Al$_{2}$Ag$_{4}$Mg$_{3}$ in C2/m
functional: r2SCAN
ħω_p: 5.97 eV
Fermi-surface rms average of v$_{F}$: 10.4 ×10⁵ m/s
resistivity–mean free path product (ρλ): 14.9 ×10⁻¹⁶ Ω m²
minimum plasma frequency: 5.52 eV
highest plasma frequency ω$_{p}$ in any direction: 6.28 eV
figure of merit ρλ along the optimal transport axis: 13.3 ×10⁻¹⁶ Ω m²

Zn$_{2}$RhMgBa in P4/mmm
functional: r2SCAN
ħω_p: 4.24 eV
Fermi-surface rms average of v$_{F}$: 5.32 ×10⁵ m/s
resistivity–mean free path product (ρλ): 16.7 ×10⁻¹⁶ Ω m²
minimum plasma frequency: 4.21 eV
highest plasma frequency ω$_{p}$ in any direction: 4.31 eV
figure of merit ρλ along the optimal transport axis: 15.6 ×10⁻¹⁶ Ω m²

Pd5BiSb in P4/mmm
functional: r2SCAN
ħω_p: 4.77 eV
Fermi-surface rms average of v$_{F}$: 4.72 ×10⁵ m/s
resistivity–mean free path product (ρλ): 11.4 ×10⁻¹⁶ Ω m²
minimum plasma frequency: 4.61 eV
highest plasma frequency ω$_{p}$ in any direction: 4.85 eV
figure of merit ρλ along the optimal transport axis: 10.5 ×10⁻¹⁶ Ω m²

Ir$_{2}$HfSi$_{2}$ in P4/nmm
functional: r2SCAN
ħω_p: 3.94 eV
Fermi-surface rms average of v$_{F}$: 4.38 ×10⁵ m/s
resistivity–mean free path product (ρλ): 16.1 ×10⁻¹⁶ Ω m²
minimum plasma frequency: 3.08 eV
highest plasma frequency ω$_{p}$ in any direction: 4.31 eV
figure of merit ρλ along the optimal transport axis: 14.1 ×10⁻¹⁶ Ω m²

La2Cu4AgSn3 in P-4m2
functional: r2SCAN
ħω_p: 4.06 eV
Fermi-surface rms average of v$_{F}$: 6.24 ×10⁵ m/s
resistivity–mean free path product (ρλ): 20.2 ×10⁻¹⁶ Ω m²
minimum plasma frequency: 3.15 eV
highest plasma frequency ω$_{p}$ in any direction: 4.45 eV
figure of merit ρλ along the optimal transport axis: 17.1 ×10⁻¹⁶ Ω m²

Ti$_{2}$AsTe$_{2}$ in R-3m
functional: r2SCAN+rVV10
ħω_p: 3.18 eV
Fermi-surface rms average of v$_{F}$: 4.46 ×10⁵ m/s
resistivity–mean free path product (ρλ): 22.7 ×10⁻¹⁶ Ω m²
minimum plasma frequency: 1.76 eV
highest plasma frequency ω$_{p}$ in any direction: 3.68 eV
figure of merit ρλ along the optimal transport axis: 17.0 ×10⁻¹⁶ Ω m²

Pd$_{4}$Zr$_{3}$P$_{4}$ in Immm
functional: r2SCAN
ħω_p: 2.37 eV
Fermi-surface rms average of v$_{F}$: 3.58 ×10⁵ m/s
resistivity–mean free path product (ρλ): 35.3 ×10⁻¹⁶ Ω m²
minimum plasma frequency: 2.19 eV
highest plasma frequency ω$_{p}$ in any direction: 2.57 eV
figure of merit ρλ along the optimal transport axis: 30.5 ×10⁻¹⁶ Ω m²

Cu$_{2}$Pt$_{5}$Pd$_{2}$ in C2/m
functional: r2SCAN
ħω_p: 4.38 eV
Fermi-surface rms average of v$_{F}$: 2.89 ×10⁵ m/s
resistivity–mean free path product (ρλ): 9.05 ×10⁻¹⁶ Ω m²
minimum plasma frequency: 3.66 eV
highest plasma frequency ω$_{p}$ in any direction: 4.97 eV
figure of merit ρλ along the optimal transport axis: 7.17 ×10⁻¹⁶ Ω m²

Sn$_{4}$PdNiCa$_{2}$ in Amm2
functional: r2SCAN
ħω_p: 4.55 eV
Fermi-surface rms average of v$_{F}$: 7.33 ×10⁵ m/s
resistivity–mean free path product (ρλ): 18.1 ×10⁻¹⁶ Ω m²
minimum plasma frequency: 4.46 eV
highest plasma frequency ω$_{p}$ in any direction: 4.69 eV
figure of merit ρλ along the optimal transport axis: 15.4 ×10⁻¹⁶ Ω m²

Ga$_{2}$Cu$_{4}$Ba$_{3}$ in C2/m
functional: r2SCAN
ħω_p: 2.87 eV
Fermi-surface rms average of v$_{F}$: 3.57 ×10⁵ m/s
resistivity–mean free path product (ρλ): 24.6 ×10⁻¹⁶ Ω m²
minimum plasma frequency: 1.60 eV
highest plasma frequency ω$_{p}$ in any direction: 4.20 eV
figure of merit ρλ along the optimal transport axis: 14.0 ×10⁻¹⁶ Ω m²

Bi$_{4}$Ru in P4/nbm
functional: r2SCAN+rVV10
ħω_p: 3.55 eV
Fermi-surface rms average of v$_{F}$: 5.00 ×10⁵ m/s
resistivity–mean free path product (ρλ): 21.2 ×10⁻¹⁶ Ω m²
minimum plasma frequency: 3.06 eV
highest plasma frequency ω$_{p}$ in any direction: 4.37 eV
figure of merit ρλ along the optimal transport axis: 15.0 ×10⁻¹⁶ Ω m²

PtRhFeW in I-4m2
functional: r2SCAN
ħω_p: 4.86 eV
Fermi-surface rms average of v$_{F}$: 5.64 ×10⁵ m/s
resistivity–mean free path product (ρλ): 12.4 ×10⁻¹⁶ Ω m²
minimum plasma frequency: 4.79 eV
highest plasma frequency ω$_{p}$ in any direction: 4.90 eV
figure of merit ρλ along the optimal transport axis: 12.3 ×10⁻¹⁶ Ω m²

Ti2As in Pnma
functional: r2SCAN
ħω_p: 2.76 eV
Fermi-surface rms average of v$_{F}$: 2.40 ×10⁵ m/s
resistivity–mean free path product (ρλ): 16.6 ×10⁻¹⁶ Ω m²
minimum plasma frequency: 2.36 eV
highest plasma frequency ω$_{p}$ in any direction: 3.15 eV
figure of merit ρλ along the optimal transport axis: 12.6 ×10⁻¹⁶ Ω m²

Ir$_{4}$MnCa$_{2}$Si$_{3}$ in P-4m2
functional: r2SCAN
ħω_p: 2.77 eV
Fermi-surface rms average of v$_{F}$: 3.99 ×10⁵ m/s
resistivity–mean free path product (ρλ): 27.1 ×10⁻¹⁶ Ω m²
minimum plasma frequency: 2.58 eV
highest plasma frequency ω$_{p}$ in any direction: 3.11 eV
figure of merit ρλ along the optimal transport axis: 23.1 ×10⁻¹⁶ Ω m²

CrGeSe$_{4}$ in C2/m
functional: r2SCAN+rVV10
ħω_p: 2.20 eV
Fermi-surface rms average of v$_{F}$: 3.05 ×10⁵ m/s
resistivity–mean free path product (ρλ): 32.7 ×10⁻¹⁶ Ω m²
minimum plasma frequency: 1.02 eV
highest plasma frequency ω$_{p}$ in any direction: 3.29 eV
figure of merit ρλ along the optimal transport axis: 14.8 ×10⁻¹⁶ Ω m²

WSc$_{6}$Te$_{2}$ in P-62m
functional: r2SCAN
ħω_p: 1.97 eV
Fermi-surface rms average of v$_{F}$: 2.03 ×10⁵ m/s
resistivity–mean free path product (ρλ): 28.2 ×10⁻¹⁶ Ω m²
minimum plasma frequency: 1.85 eV
highest plasma frequency ω$_{p}$ in any direction: 2.17 eV
figure of merit ρλ along the optimal transport axis: 22.7 ×10⁻¹⁶ Ω m²